Calculated properties

Formula  Symmetry  Case  Functional  Remark  Result
CdTe (cadmium telluride)  F-43m  in shear on (111) along [-1-12], other stresses relaxed  r2SCAN  past the first instability in r2SCAN  volumetric strain at a shear strain of 28% -2.0 %; volumetric strain at a shear strain of 31.5% -2.5 %; volumetric strain at a shear strain of 35% -2.8 %; volumetric strain at a shear strain of 38.5% -3.0 %; volumetric strain at a shear strain of 40.2% -2.9 %; volumetric strain at a shear strain of 42% -2.4 %
ZrSi₂ (zirconium silicide)  Cmcm  C49 structure, axes c < a < b, in tension along [001], other stresses relaxed  r2SCAN  -  volume change at 1% tensile strain 0.5 %; volume change at 2.5% tensile strain 1.3 %; volume change at 5% tensile strain 2.6 %; volume change at 7.5% tensile strain 3.8 %
Al₃Sc intermetallic  Pm-3m  L12 structure, in compression along [110], other stresses relaxed  r2SCAN  past the first instability in r2SCAN  relative volume change at 30% compressive strain -21.5 %
SiC  F-43m  in tension along [210], other stresses relaxed  r2SCAN  -  volume change at 15% tensile strain 9.9 %; volume change at 17.5% tensile strain 11.5 %; volume change at 20% tensile strain 13.0 %; volume change at 22.5% tensile strain 14.4 %; volume change at 25% tensile strain 15.4 %; volume change at 27.5% tensile strain 16.3 %
RuSi (ruthenium silicide)  Pm-3m  in shear on (001) along [100], other stresses relaxed  r2SCAN  past the first instability in r2SCAN  volumetric strain at a shear strain of 35% 9.7 %
Cu  Fm-3m  ordered alloy with Pb on 1 of 16 Cu sites, neutral Cu15Pb cell of symmetry Im-3m, in tension along [110], other stresses relaxed  r2SCAN  -  volume change at 1% tensile strain 0.3 %; volume change at 2.5% tensile strain 0.6 %; volume change at 5% tensile strain 1.0 %; volume change at 6.2% tensile strain 1.1 %; volume change at 6.8% tensile strain 1.2 %; volume change at 7.5% tensile strain 1.2 %
ZrN (zirconium nitride)  Fm-3m  in biaxial tension in (100), equal strains in the plane, free along its normal  r2SCAN  -  relative volume change at 0.8% biaxial strain 1.2 %; relative volume change at 2% biaxial strain 3.1 %; relative volume change at 4% biaxial strain 6.4 %; relative volume change at 6% biaxial strain 9.8 %; relative volume change at 8% biaxial strain 13.2 %